Computed values

| Crystal | Space group | Case | Method | Remark | Result | measured |
|---|---|---|---|---|---|---|
| cubic vanadium mononitride | - | - | optB86b-vdW | doubtful: it includes the strain energy of another functional's geometry | formation energy -1.21 eV per atom | formation enthalpy -52 kcal/mol, or -1.13 eV/atom (298 K) |
| TiZr2O6 | Immm | at 2.5 GPa | LDA | - | maximum distance from Ti to its first-shell neighbors 2.108 Å; relative change in volume ΔV/V0 -0.896 % | - |
| Sn6SbAs3 | R-3m | - | PET-OMat-S (machine-learned potential) | - | volume 32.7 Å³ per atom | - |
| AgSbSn2O6 | R3 | - | TPSS | doubtful | hole eff. mass (directional harmonic avg.) 3.673 mₑ | - |